We ran r2SCAN meta-GGA on Al_Cu–V_Cu defect complex in CuAl (space group C2/m, No. 12) (cell_angle_beta 125) (remark: not checked against measurements; a lower path may exist) and found that its ΔV_m (b axis) is 1.8 Å^3, its Vineyard prefactor for migration along b is 41 THz and its absolute value of the imaginary vibrational frequency of the transition state for the hop along b is 3.3 THz.

When an iridium vacancy in IrSi (space group Pnma, No. 62) is calculated with r2SCAN meta-GGA (remark: not checked against measurements; the perfect crystal would probably distort at 0 K; a lower path may exist; the crystal distorts easily, so it may depend on the cell), the migration volume along a is 2.0 Å^3, the Vineyard attempt frequency along a is 3.4 THz and the magnitude of the imaginary frequency at the saddle point for migration along a is 1.8 THz.